{"formula": "clean InP(110) surface", "case": "reaction AsH2C(CH3)3(g) → AsH2* + C(CH3)3* (dissociative adsorption; AsH2 goes to the In atom and C(CH3)3 to the P atom) at two bonded surface atoms (bare In and bare P), periodic surface cell, 1.47 nm²", "xc": "r²SCAN+rVV10", "formed As-In bond length in the final state (FS) [Å]": 2.64, "formed C-P bond length in the final state (FS) [Å]": 1.91}